DFT-r2SCAN run on VZrNb₁₆ (C2/m) finished: calculated density = 8.361 g/cm^3, average distance from each atom to its closest neighbor = 2.826 Å, a-axis length = 10.39 Å, lattice parameter b = 9.892 Å, lattice constant c = 6.612 Å, conventional unit-cell parameter β = 107.9 °
DFT-PBEsol run on BaSrSnTiO6 (F-43m) finished: calculated density = 6.254 g/cm^3, average distance from each atom to its closest neighbor = 2.144 Å, a-axis length = 8.030 Å, average nearest-neighbor distance around Ba (CN = 12) = 2.840 Å, average nearest-neighbor distance around Sr (CN = 12) = 2.840 Å
DFT-r2SCAN run on ZnMg₅Ba₃Sb₆ (P31m) finished: calculated density = 4.603 g/cm^3, average distance from each atom to its closest neighbor = 2.978 Å, a-axis length = 8.233 Å, lattice constant c = 8.171 Å, average nearest-neighbor distance around Zn (CN = 4) = 2.816 Å, average nearest-neighbor distance around Mg (CN = 4) = 2.888 Å
DFT-PBEsol run on Rb2Li2ZnCdSe4 (C222) finished: calculated density = 4.523 g/cm^3, average distance from each atom to its closest neighbor = 2.736 Å, a-axis length = 5.952 Å, lattice parameter b = 14.07 Å, lattice constant c = 5.947 Å, average nearest-neighbor distance around Zn (CN = 4) = 2.491 Å
DFT-PBEsol run on Ru₄CuNiCoPt (I4mm) finished: calculated density = 12.83 g/cm^3, average distance from each atom to its closest neighbor = 2.567 Å, a-axis length = 3.706 Å, lattice constant c = 29.42 Å, average nearest-neighbor distance around Ni (CN = 12) = 2.572 Å, average nearest-neighbor distance around Co (CN = 12) = 2.572 Å
DFT-PBEsol run on MgGeO3 (Cm) finished: calculated density = 4.448 g/cm^3, average distance from each atom to its closest neighbor = 1.831 Å, a-axis length = 12.45 Å, lattice parameter b = 2.977 Å, lattice constant c = 6.019 Å, conventional unit-cell parameter β = 104.0 °; vs experiment: MgGeO3 (ilmenite, R-3): density 4.97 g/cm³
DFT-r2SCAN run on In₂Pt₁₈TiHf₃ (I4mm) finished: calculated density = 18.76 g/cm^3, average distance from each atom to its closest neighbor = 2.776 Å, a-axis length = 5.652 Å, lattice constant c = 23.96 Å, average nearest-neighbor distance around Ti (CN = 12) = 2.789 Å, average nearest-neighbor distance around Hf (CN = 12) = 2.814 Å
DFT-r2SCAN run on Ga₃ZnMo₂Ta₄ (Amm2) finished: calculated density = 12.43 g/cm^3, average distance from each atom to its closest neighbor = 2.522 Å, a-axis length = 3.504 Å, lattice parameter b = 9.553 Å, lattice constant c = 9.498 Å, average nearest-neighbor distance around Ga (CN = 9) = 2.634 Å
DFT-r2SCAN run on Sr2Ni2S5O (Amm2) finished: calculated density = 4.170 g/cm^3, average distance from each atom to its closest neighbor = 2.298 Å, a-axis length = 5.704 Å, lattice parameter b = 5.772 Å, lattice constant c = 11.34 Å, average nearest-neighbor distance around O (CN = 2) = 1.883 Å
DFT-PBEsol run on In₂Ni₆AuAg (Cm) finished: calculated density = 10.80 g/cm^3, average distance from each atom to its closest neighbor = 2.494 Å, a-axis length = 12.32 Å, lattice parameter b = 4.888 Å, lattice constant c = 4.648 Å, conventional unit-cell parameter β = 103.2 °
DFT-r2SCAN run on AgCdCa₂ (P4/mmm) finished: calculated density = 4.718 g/cm^3, average distance from each atom to its closest neighbor = 3.250 Å, average nearest-neighbor distance around Ag (CN = 8) = 3.250 Å, average nearest-neighbor distance around Cd (CN = 8) = 3.250 Å
DFT-PBEsol run on AuRhMn₂Sb₂ (P-4m2) finished: calculated density = 9.267 g/cm^3, average distance from each atom to its closest neighbor = 2.631 Å, average nearest-neighbor distance around Rh (CN = 8) = 2.619 Å, average nearest-neighbor distance around Au (CN = 8) = 2.723 Å
DFT-r2SCAN run on V₄SeS₃ (Pm) finished: calculated density = 5.564 g/cm^3, average distance from each atom to its closest neighbor = 2.345 Å, a-axis length = 5.815 Å, lattice parameter b = 3.257 Å, lattice constant c = 5.971 Å, conventional unit-cell parameter β = 90.58 °
r2SCAN+D3(BJ) run on Nb₆Si₃S₃TeSe₂ (P31m) finished: calculated density = 5.669 g/cm^3, average distance from each atom to its closest neighbor = 2.533 Å, a-axis length = 6.160 Å, lattice constant c = 9.122 Å, average nearest-neighbor distance around Te (CN = 3) = 2.834 Å, average nearest-neighbor distance around Se (CN = 3) = 2.638 Å
DFT-r2SCAN run on Al₂Ga₅InP₂As₆ (Fmm2) finished: calculated density = 4.686 g/cm^3, average distance from each atom to its closest neighbor = 2.438 Å, a-axis length = 8.021 Å, lattice parameter b = 8.022 Å, lattice constant c = 22.67 Å, average nearest-neighbor distance around In (CN = 4) = 2.591 Å
DFT-r2SCAN run on Zr4Mo4SiGe3 (Pm) finished: calculated density = 7.951 g/cm^3, average distance from each atom to its closest neighbor = 2.631 Å, a-axis length = 7.025 Å, lattice parameter b = 3.557 Å, lattice constant c = 8.314 Å, conventional unit-cell parameter β = 90.26 °